Computed values

GW (G0W0@PBEsol) predicts that GaSeBr7 (space group #7) has a calculated direct band gap of 3.807 eV.
PBEsol gives ScInCr2O8 (space group #164) a calculated direct band gap of 1.437 eV.
PBEsol gives K3BiAs6Se12 (space group #147) a calculated direct band gap of 1.390 eV.
TPSSh predicts that strontium dioxide (space group #62) has a calculated direct band gap of 4.428 eV and a median energy of optical excitations of 11.28 eV.